Computed values

rhombohedral ZnInPS [R3m], (11-23) slab; r2SCAN meta-GGA (remark: may be polar); surface energy: 0.76 J/m²
hexagonal titanium aluminum carbide 312 [P63/mmc], (20-21) slab; r2SCAN+rVV10; surface energy: 2.51 J/m²
scheelite-type calcium selenate, (121) slab; r2SCAN+rVV10; surface energy: 0.81 J/m²
Zn4Ta2O9 [P-3c1], (10-12) surface; r2SCAN meta-GGA; surface energy: 0.96 J/m²
orthorhombic VCoB3 (vanadium cobalt boride) [Cmcm], (010) slab, without spin polarization; r2SCAN meta-GGA; surface energy: 2.73 J/m²
triclinic Hf3SnO8 (hafnium tin oxide) [P1], (-111) slab; r2SCAN meta-GGA; surface energy: 1.35 J/m²
rhombohedral barium orthovanadate [R-3m], (0001) slab; r2SCAN+rVV10; surface energy: 0.71 J/m²
GaAlP2 [P-4m2], (100) surface; r2SCAN+rVV10; surface energy: 1.12 J/m²
HfGaGe [Cmcm], (131) surface; r2SCAN meta-GGA; surface energy: 1.40 J/m²
Ag3In2 [P-3m1], (01-11) surface; r2SCAN meta-GGA; surface energy: 0.34 J/m²
orthorhombic Zr-Ta-Os compound ZrTaOs [Imma], (121) slab; r2SCAN meta-GGA; surface energy: 2.72 J/m²
tetragonal Ta-W compound TaW7 [P4/mmm], (112) slab; r2SCAN+rVV10; surface energy: 3.86 J/m²
orthorhombic Sr-Au-Zn compound Sr2Au9Zn3 [C222], (021) slab; r2SCAN+rVV10; surface energy: 1.06 J/m²
orthorhombic Nb-Ir compound Nb5Ir [Cmmm], (110) slab; r2SCAN meta-GGA; surface energy: 2.71 J/m²
rhombohedral Y3ZrN4 (yttrium zirconium nitride) [R-3m], (01-18) slab; r2SCAN meta-GGA; surface energy: 1.22 J/m²
cubic MnSc2O4 (manganese scandium oxide) [Fd-3m], (100) slab; r2SCAN meta-GGA; surface energy: 1.29 J/m²
hexagonal LiPd2PtB (lithium palladium platinum boride) [P-62m], (21-30) slab; r2SCAN meta-GGA; surface energy: 1.55 J/m²
Ag2CdGeTe2Se2 [C2], (130) surface; r2SCAN meta-GGA (remark: perhaps lowered by a distortion); surface energy: 0.31 J/m²
ZnBeGe2N4 [Pc], (110) surface; r2SCAN meta-GGA (remark: may be polar); surface energy: 2.00 J/m²
monoclinic Bi5Ti2O12 (bismuth titanium oxide) [C2/m], (10-1) slab; r2SCAN meta-GGA; surface energy: 0.32 J/m²
cubic NiHfF6 (nickel hafnium fluoride) [Fm-3m], (01-12) slab; r2SCAN meta-GGA (remark: may be polar); surface energy: 1.35 J/m²
cubic Pt-Ag compound PtAg7 [Fm-3m], (331) slab; r2SCAN meta-GGA; surface energy: 1.16 J/m²
monoclinic LaSc3Te6 (lanthanum scandium telluride) [P21/m], (20-1) slab; r2SCAN meta-GGA; surface energy: 0.47 J/m²
cubic V6AlGe (vanadium aluminum germanide) [Pm-3], (201) slab; r2SCAN meta-GGA; surface energy: 2.29 J/m²
La5Si3O [I4/mcm], (100) surface; r2SCAN meta-GGA; surface energy: 0.79 J/m²
orthorhombic CsLa2AgS4 (cesium lanthanum silver sulfide) [Cmcm], (130) slab; r2SCAN+rVV10 (remark: may be polar); surface energy: 0.71 J/m²
monoclinic Mg2Cd2TeSe3 [C2], (210) slab; r2SCAN+rVV10; surface energy: 0.51 J/m²
SrMg2Ga2N4 [Cm], (010) surface; r2SCAN meta-GGA; surface energy: 1.67 J/m²
orthorhombic SrCaGe (strontium calcium germanide) [Pnma], (101) slab; r2SCAN meta-GGA; surface energy: 0.74 J/m²
orthorhombic TmTe5 (thulium telluride) [Cmcm], (041) slab; r2SCAN+rVV10; surface energy: 0.21 J/m²
orthorhombic KLi2P (potassium lithium phosphide) [Pmmn], (010) slab; r2SCAN meta-GGA; surface energy: 0.45 J/m²
tetragonal Pa-Rh-Al compound PaRhAl5 [P4/mmm], (312) slab; r2SCAN meta-GGA; surface energy: 1.80 J/m²